Calculated properties

| formula | symmetry | case | theory | mean Fermi velocity vF [×10⁵ m/s] |
|---|---|---|---|---|
| Li2PdGa | F-43m | r2SCAN-relaxed structure | LAK | 9.94 |